Computed values

transition-state theory on rev-vdW-DF2//r2SCAN+rVV10 predicts that the reaction Ru(tmm)(CO)3 → Ru(tmm)(CO)2* + CO* (Ru(tmm)(CO)3 = tricarbonyl(trimethylenemethane)ruthenium) at a full inhibitor layer of 1,2-ethanedithiol (bound by ethanedithiol → C2H5S2* + ½ H2; 3.2 per nm²), less one molecule per cell, on bare ruthenium(0001) (1.57 nm² cell, gas at 10 Pa) (remark: not checked against measurements; an unconfirmed saddle; other bonds change too; the product can fall back, so it assumes a further step that takes 1 s; with estimated vibrations) has a log10 of the net rate per site in s⁻¹ at 150 °C, ignoring competing reactions of -5.7, a log10 of the net rate per site in s⁻¹ at 250 °C, ignoring competing reactions of -4.6 and a log10 of the net rate per site in s⁻¹ at 350 °C, ignoring competing reactions of -3.9. transition-state theory on r2SCAN+rVV10 predicts that the reaction Ru(tmm)(CO)3 → Ru(tmm)(CO)2* + CO (Ru(tmm)(CO)3 = tricarbonyl(trimethylenemethane)ruthenium) at a full inhibitor layer of 1,3-diisopropylimidazol-2-ylidene (bound by IiPr + H* → C9H17N2*; 0.7 per nm²) on amorphous SiO2 with 4.1 OH per nm² (1.45 nm² cell, gas at 10 Pa) (remark: not checked against measurements; an unconfirmed saddle; one patch of a glass that a learned potential made; the slab has a lower form; with estimated vibrations) has a log₁₀ of the Arrhenius prefactor for the surface reaction starting from the adsorbed state, in s⁻¹, at 250 °C of 11.9 and a log10 of the rate constant from the adsorbed state in s⁻¹ at 250 °C of -4.4. transition-state theory on optB88-vdW//r2SCAN+rVV10 predicts that bis(cyclopentadienyl)nickel adsorbed on a full inhibitor layer of aniline (bound by aniline → C6H6N* + ½ H2; 5.4 per nm²) on bare copper(111) (1.48 nm² cell, gas at 10 Pa) (remark: not checked against measurements; with estimated vibrations) has a log10(equilibrium coverage) of the molecularly adsorbed species at 250 °C, as a fraction of sites and with reactions neglected of -8.3. transition-state theory on HSE06-D3(BJ)//r2SCAN+rVV10 predicts that HfCl4 adsorbed on a full inhibitor layer of butanethiol (bound by BuSH + NH2* → C4H9S* + NH3; 3.8 per nm²) on aminated monoclinic HfO2(001), with 3.8 bridging NH2 and 3.8 bridging OH per nm² (1.06 nm² cell, gas at 10 Pa) (remark: not checked against measurements; the slab has a lower form; with estimated vibrations) has a log10(equilibrium coverage) of the molecularly adsorbed species at 250 °C, as a fraction of sites and with reactions neglected of -9.2. transition-state theory on r2SCAN+rVV10 gives the reaction AlMe2(OiPr) → AlMe(OiPr)* + Me* (AlMe2(OiPr) = isopropoxodimethylaluminium) at a full inhibitor layer of aniline (bound by aniline → C6H6N* + ½ H2; 2.7 per nm²) on bare W(110) (1.48 nm² cell, gas at 10 Pa) (remark: not checked against measurements; an unconfirmed saddle; the inhibitors move aside, over an unknown barrier; the product can fall back, so it assumes a further step that takes 1 s; the top may be a constrained point on the way into the layer; with estimated vibrations) a log10 of the net rate per site in s⁻¹ at 150 °C, ignoring competing reactions of -9.6, a log10 of the net rate per site in s⁻¹ at 250 °C, ignoring competing reactions of -10.2 and a log10 of the net rate per site in s⁻¹ at 350 °C, ignoring competing reactions of -11.1. rev-vdW-DF2//r2SCAN+rVV10 predicts that dicarbonyl(cyclopentadienyl)(ethyl)ruthenium adsorbed on a full inhibitor layer of aniline (bound by aniline → C6H6N* + ½ H2; 4.5 per nm²) on TiN (100), bare (1.78 nm² cell) (remark: not checked against measurements) has a molecular ΔE_ads (negative for binding) of -0.41 eV. r2SCAN+rVV10 gives the reaction [C4H9O3P]H* + MoF6 → [C4H9O3P]MoF5* + HF at a full inhibitor layer of butylphosphonic acid (bound by BuPO3H2 → PC4H10O3* + ½ H2; 5.9 per nm²) on bare molybdenum(110) (1.54 nm² cell) (remark: not checked against measurements; from a constrained structure, not a true saddle; its electronic state is in doubt) a transition-state energy referenced to the reactants at infinite separation of 2.80 eV.